* Ag2BiAlS4 [Pmn21], evaluated at temperature T = 300 K: r2SCAN lattice thermal conductivity κL in the a direction 0.97 W/(m·K), κL,b 0.47 W/(m·K), lattice thermal conductivity along the c axis 0.59 W/(m·K)
* Li3Y(BO3)2 [P21/c], evaluated at temperature T = 300 K: r2SCAN lattice thermal conductivity κL in the a direction 3.8 W/(m·K), κL,b 3.0 W/(m·K), lattice thermal conductivity along the c axis 3.1 W/(m·K)
* CuGaGeS4 [I-4], at 300 K: r2SCAN lattice thermal conductivity κL in the a direction 10 W/(m·K), κL,b 10 W/(m·K), lattice thermal conductivity along the c axis 12 W/(m·K)
* YBi2O4I [P4/mmm], evaluated at temperature T = 300 K: r2SCAN lattice thermal conductivity κL in the a direction 8.3 W/(m·K), κL,b 8.3 W/(m·K), lattice thermal conductivity along the c axis 1.4 W/(m·K)
* ordered ZnSnSb0.5P1.5 [C2], evaluated at temperature T = 600 K: r2SCAN+rVV10 lattice contribution to the thermal conductivity 8.0 W/(m·K), monoisotopic lattice thermal conductivity 8.2 W/(m·K), lattice thermal conductivity at a crystallite size of 100 nm 3.9 W/(m·K), lattice component of thermal diffusivity 4.8 mm²/s, isochoric heat capacity per unit volume 1.67 MJ/(m³ K), heat-capacity-weighted anharmonic linewidth-to-frequency ratio in percent 1.4
* Ba3CoSb2O9 [P-3m1], evaluated at temperature T = 300 K: r2SCAN+U lattice contribution to the thermal conductivity 4.6 W/(m·K), monoisotopic lattice thermal conductivity 4.6 W/(m·K), lattice thermal conductivity at a crystallite size of 100 nm 3.3 W/(m·K), lattice component of thermal diffusivity 1.8 mm²/s, isochoric heat capacity per unit volume 2.49 MJ/(m³ K), heat-capacity-weighted anharmonic linewidth-to-frequency ratio in percent 2.3
* CsCr5Se8 [C2/m], evaluated at temperature T = 300 K: r2SCAN lattice contribution to the thermal conductivity 3.5 W/(m·K), monoisotopic lattice thermal conductivity 3.5 W/(m·K), lattice thermal conductivity at a crystallite size of 100 nm 2.5 W/(m·K), lattice component of thermal diffusivity 2.0 mm²/s, isochoric heat capacity per unit volume 1.74 MJ/(m³ K), heat-capacity-weighted anharmonic linewidth-to-frequency ratio in percent 1.4
* Ba2AlRuO6 [R-3m], evaluated at temperature T = 600 K: r2SCAN lattice thermal conductivity κL in the a direction 2.6 W/(m·K), κL,b 2.6 W/(m·K), lattice thermal conductivity along the c axis 3.3 W/(m·K)
* MgZrIrIn [F-43m], evaluated at temperature T = 600 K: r2SCAN lattice contribution to the thermal conductivity 2.8 W/(m·K), monoisotopic lattice thermal conductivity 2.9 W/(m·K), lattice thermal conductivity at a crystallite size of 100 nm 2.4 W/(m·K), lattice component of thermal diffusivity 1.3 mm²/s, isochoric heat capacity per unit volume 2.27 MJ/(m³ K), heat-capacity-weighted anharmonic linewidth-to-frequency ratio in percent 2.7
* CaF2-type PtAl2, evaluated at temperature T = 600 K: r2SCAN (remark: metallic, and in good metals electrons carry most of the heat; by r2SCAN, their part is 110 W/(m K) at 300 K; the lattice part leaves out scattering by electrons, so may be too high) lattice contribution to the thermal conductivity 9.6 W/(m·K), monoisotopic lattice thermal conductivity 9.6 W/(m·K), lattice thermal conductivity at a crystallite size of 100 nm 6.9 W/(m·K), lattice component of thermal diffusivity 4.1 mm²/s, isochoric heat capacity per unit volume 2.36 MJ/(m³ K), heat-capacity-weighted anharmonic linewidth-to-frequency ratio in percent 1.6
* Sr2ZnSi2O7 [P-421m], at 600 K: r2SCAN lattice thermal conductivity κL in the a direction 1.6 W/(m·K), κL,b 1.6 W/(m·K), lattice thermal conductivity along the c axis 1.2 W/(m·K)
* SiPN3 [Cc], evaluated at temperature T = 600 K: r2SCAN lattice contribution to the thermal conductivity 38 W/(m·K), monoisotopic lattice thermal conductivity 38 W/(m·K), lattice thermal conductivity at a crystallite size of 100 nm 18 W/(m·K), lattice component of thermal diffusivity 13 mm²/s, isochoric heat capacity per unit volume 2.98 MJ/(m³ K), heat-capacity-weighted anharmonic linewidth-to-frequency ratio in percent 0.89
* Sr5Al2As6 [Pbam], evaluated at temperature T = 600 K: r2SCAN+rVV10 lattice contribution to the thermal conductivity 1.4 W/(m·K), monoisotopic lattice thermal conductivity 1.4 W/(m·K), lattice thermal conductivity at a crystallite size of 100 nm 1.2 W/(m·K), lattice component of thermal diffusivity 0.93 mm²/s, isochoric heat capacity per unit volume 1.52 MJ/(m³ K), heat-capacity-weighted anharmonic linewidth-to-frequency ratio in percent 3.5
* GeTe [Pnma], evaluated at temperature T = 600 K: r2SCAN+rVV10 lattice thermal conductivity κL in the a direction 0.45 W/(m·K), κL,b 2.6 W/(m·K), lattice thermal conductivity along the c axis 1.1 W/(m·K)
* 1T''-NbTe2, evaluated at temperature T = 600 K: r2SCAN+rVV10 (remark: metallic, and in good metals electrons carry most of the heat; by PBEsol + spin-orbit coupling, their part is 7.5 W/(m K) at 300 K; the lattice part leaves out scattering by electrons, so may be too high) lattice contribution to the thermal conductivity 2.5 W/(m·K), monoisotopic lattice thermal conductivity 2.5 W/(m·K), lattice thermal conductivity at a crystallite size of 100 nm 1.9 W/(m·K), lattice component of thermal diffusivity 1.6 mm²/s, isochoric heat capacity per unit volume 1.54 MJ/(m³ K), heat-capacity-weighted anharmonic linewidth-to-frequency ratio in percent 2.5
* LiAg3Ru2O6 [C2/m], evaluated at temperature T = 300 K: r2SCAN lattice thermal conductivity κL in the a direction 6.1 W/(m·K), κL,b 6.2 W/(m·K), lattice thermal conductivity along the c axis 14 W/(m·K)
* SrMnO2I [Cmcm], evaluated at temperature T = 600 K: r2SCAN+U lattice contribution to the thermal conductivity 2.1 W/(m·K), monoisotopic lattice thermal conductivity 2.1 W/(m·K), lattice thermal conductivity at a crystallite size of 100 nm 1.9 W/(m·K), lattice component of thermal diffusivity 1.1 mm²/s, isochoric heat capacity per unit volume 1.83 MJ/(m³ K), heat-capacity-weighted anharmonic linewidth-to-frequency ratio in percent 4.6
* KScS2 [R-3m], evaluated at temperature T = 600 K: r2SCAN lattice contribution to the thermal conductivity 2.9 W/(m·K), monoisotopic lattice thermal conductivity 2.9 W/(m·K), lattice thermal conductivity at a crystallite size of 100 nm 2.5 W/(m·K), lattice component of thermal diffusivity 1.6 mm²/s, isochoric heat capacity per unit volume 1.76 MJ/(m³ K), heat-capacity-weighted anharmonic linewidth-to-frequency ratio in percent 3.4
* MnVO(PO4) [P-1], at 600 K: r2SCAN+U lattice contribution to the thermal conductivity 3.6 W/(m·K), monoisotopic lattice thermal conductivity 3.6 W/(m·K), lattice thermal conductivity at a crystallite size of 100 nm 3.0 W/(m·K), lattice component of thermal diffusivity 1.1 mm²/s, isochoric heat capacity per unit volume 3.18 MJ/(m³ K), heat-capacity-weighted anharmonic linewidth-to-frequency ratio in percent 3.0
* Mg2(BO3)F [Pnma], evaluated at temperature T = 600 K: r2SCAN lattice contribution to the thermal conductivity 5.0 W/(m·K), monoisotopic lattice thermal conductivity 5.1 W/(m·K), lattice thermal conductivity at a crystallite size of 100 nm 4.4 W/(m·K), lattice component of thermal diffusivity 1.3 mm²/s, isochoric heat capacity per unit volume 3.71 MJ/(m³ K), heat-capacity-weighted anharmonic linewidth-to-frequency ratio in percent 3.6
* Ba4In2Te2S5 [P4/mbm], at 600 K: r2SCAN+rVV10 lattice thermal conductivity κL in the a direction 0.72 W/(m·K), κL,b 0.72 W/(m·K), lattice thermal conductivity along the c axis 0.82 W/(m·K)
* Mg2CoF6 [R3], evaluated at temperature T = 300 K: r2SCAN+U lattice thermal conductivity κL in the a direction 6.3 W/(m·K), κL,b 6.3 W/(m·K), lattice thermal conductivity along the c axis 5.8 W/(m·K)
* Al2CS [I-42d], at 300 K: r2SCAN lattice thermal conductivity κL in the a direction 62 W/(m·K), κL,b 62 W/(m·K), lattice thermal conductivity along the c axis 69 W/(m·K)
* LiMnBO3 [P-6], at 300 K: r2SCAN+U lattice thermal conductivity κL in the a direction 6.3 W/(m·K), κL,b 6.3 W/(m·K), lattice thermal conductivity along the c axis 17 W/(m·K)
* LiMn4O8 [P212121], at 300 K: r2SCAN+U lattice contribution to the thermal conductivity 14 W/(m·K), monoisotopic lattice thermal conductivity 14 W/(m·K), lattice thermal conductivity at a crystallite size of 100 nm 6.6 W/(m·K), lattice component of thermal diffusivity 5.0 mm²/s, isochoric heat capacity per unit volume 2.78 MJ/(m³ K), heat-capacity-weighted anharmonic linewidth-to-frequency ratio in percent 0.95
* RbYS4 [P4/nbm], evaluated at temperature T = 300 K: r2SCAN lattice thermal conductivity κL in the a direction 3.7 W/(m·K), κL,b 3.7 W/(m·K), lattice thermal conductivity along the c axis 1.5 W/(m·K)
* TlDySe2 [R-3m], evaluated at temperature T = 600 K: r2SCAN+rVV10 lattice contribution to the thermal conductivity 0.74 W/(m·K), monoisotopic lattice thermal conductivity 0.74 W/(m·K), lattice thermal conductivity at a crystallite size of 100 nm 0.63 W/(m·K), lattice component of thermal diffusivity 0.51 mm²/s, isochoric heat capacity per unit volume 1.45 MJ/(m³ K), heat-capacity-weighted anharmonic linewidth-to-frequency ratio in percent 6.8
* SnSe3 [P21/m], evaluated at temperature T = 300 K: r2SCAN+rVV10 lattice contribution to the thermal conductivity 0.95 W/(m·K), monoisotopic lattice thermal conductivity 0.95 W/(m·K), lattice thermal conductivity at a crystallite size of 100 nm 0.83 W/(m·K), lattice component of thermal diffusivity 0.64 mm²/s, isochoric heat capacity per unit volume 1.47 MJ/(m³ K), heat-capacity-weighted anharmonic linewidth-to-frequency ratio in percent 4.2
* BaCu2(AsO4)2 [P21/c], evaluated at temperature T = 300 K: r2SCAN lattice contribution to the thermal conductivity 1.3 W/(m·K), monoisotopic lattice thermal conductivity 1.3 W/(m·K), lattice thermal conductivity at a crystallite size of 100 nm 1.2 W/(m·K), lattice component of thermal diffusivity 0.59 mm²/s, isochoric heat capacity per unit volume 2.23 MJ/(m³ K), heat-capacity-weighted anharmonic linewidth-to-frequency ratio in percent 4.1
* Ag2Ga2GeO6 [C2/m], at 300 K: r2SCAN lattice thermal conductivity κL in the a direction 15 W/(m·K), κL,b 14 W/(m·K), lattice thermal conductivity along the c axis 22 W/(m·K)
* Ni2ScSbO6 [R3], at 300 K: r2SCAN+U lattice thermal conductivity κL in the a direction 14 W/(m·K), κL,b 14 W/(m·K), lattice thermal conductivity along the c axis 15 W/(m·K)
* Li8PuO6 [R-3], evaluated at temperature T = 300 K: r2SCAN lattice contribution to the thermal conductivity 3.5 W/(m·K), monoisotopic lattice thermal conductivity 3.5 W/(m·K), lattice thermal conductivity at a crystallite size of 100 nm 2.7 W/(m·K), lattice component of thermal diffusivity 1.1 mm²/s, isochoric heat capacity per unit volume 3.24 MJ/(m³ K), heat-capacity-weighted anharmonic linewidth-to-frequency ratio in percent 6.4